Computed values

r2SCAN+SOC predicts that negative charge carriers (e⁻) in monoclinic C10H12N2O4Zn in P2/c (remark: The electrons are so heavy that they may hop rather than move in bands, which the calculation assumes) has a Seebeck coefficient at 300 K and a carrier concentration of 1e+18 cm⁻³ of -704 μV K⁻¹, a Seebeck coefficient at 300 K and a carrier concentration of 1e+19 cm⁻³ of -506 μV K⁻¹, a Seebeck coefficient at 300 K and a carrier concentration of 1e+20 cm⁻³ of -308 μV K⁻¹ and a Seebeck coefficient at 300 K and a carrier concentration of 1e+21 cm⁻³ of -117 μV K⁻¹.